{"compound": "GaAs(100)-(2×2), ending in As-S pairs", "system": "recoil ejection of As from the surface, kick along the outward normal to the As atom, which has 2 As-Ga and 1 As-S bonds to the surface and is outermost, 1.28 nm² cell at 0 K, one trajectory after a recoil of 6.679 eV", "method": "r²SCAN molecular dynamics", "kinetic energy of As along the surface normal at t = 14.13 fs [eV]": 5.71, "kinetic energy of As along the surface normal at t = 26.57 fs [eV]": 4.14, "kinetic energy of As along the surface normal at t = 45.19 fs [eV]": 2.17, "kinetic energy of As along the surface normal at t = 69.89 fs [eV]": 0.85, "kinetic energy of As along the surface normal at t = 120.85 fs [eV]": 0.16, "kinetic energy of As along the surface normal at t = 205.79 fs [eV]": 0.15}